DFT results

r2SCAN+rVV10 run on Ca2Mg5As3N2 [I4/mmm], neutral C interstitial, 24-atom cell, from the pure elements (remark: doubtful: it includes the strain energy of another functional's geometry) finished: formation energy E_f = 2.33 eV
DFT (r2SCAN) run on W2RhAl5 [P4/mmm, #123], neutral aluminum monovacancy (next to 6 Al, 2 Rh and 4 W), 32-site supercell, all Δμ = 0 relative to the elemental phases (remark: doubtful) finished: formation energy E_f = 2.29 eV
vdW-DF-cx run on MgTi2Rh3 [P4/mmm], neutral B interstitial, 24-atom cell, from the pure elements (remark: doubtful: it includes the strain energy of another functional's geometry) finished: formation energy E_f = 1.60 eV
DFT (r2SCAN) run on In8P3As4Sb [R3m, #160], neutral interstitial copper atom, 48-site supercell, all Δμ = 0 relative to the elemental phases finished: formation energy E_f = 1.73 eV
r2SCAN+SOC run on Ta2W3MoN6 [P3m1], neutral N vacancy (next to 4 W), 48-atom cell, from the pure elements (remark: doubtful: it includes the strain energy of another functional's geometry) finished: formation energy E_f = 0.91 eV
DFT (r2SCAN) run on SnGe15 [Amm2, #38], neutral germanium monovacancy (site 1 of 11), Sn-rich case, periodic cell with 32 atoms finished: formation energy E_f = 2.63 eV
hybrid DFT (HSE06) run on BaSrZn2 [P4/mmm], neutral Ba interstitial, 32-atom cell, from the pure elements (remark: doubtful: it includes the strain energy of another functional's geometry) finished: formation energy E_f = 2.03 eV
hybrid DFT (HSE06) run on PdSnSe4, neutral Se vacancy (next to 2 Pd and 1 Sn) in a sheet, 36-atom cell, from the pure elements finished: formation energy E_f = 1.15 eV